Calculated properties

Formula, Theory, Remark, Schottky barrier Φn [eV], Schottky barrier Φp [eV]
hexagonal Nd (0001)/trigonal La₂O₂Se (011̄1) interface, r2SCAN+rVV10 with HSE06 band edges, this method failed a lab check: a barrier's change between two metals on one substrate; 4f levels left out, 0.509, 2.75
Fm-3m Co2FeGa(110) on Fd-3m Mg2GeO4(110), r2SCAN+rVV10 with HSE06 band edges, this method failed a lab check: a barrier's change between two metals on one substrate, 1.87, 3.38
orthorhombic FeB (001)/tetragonal ZnGeAs₂ (100) interface, r2SCAN+rVV10 with HSE06 band edges, this method failed a lab check: a barrier's change between two metals on one substrate, 0.439, 0.583
cubic FeNi₃ (100)/tetragonal ZrO₂ (001) interface, r2SCAN+rVV10 with HSE06 band edges, this method failed a lab check: a barrier's change between two metals on one substrate, 1.25, 4.44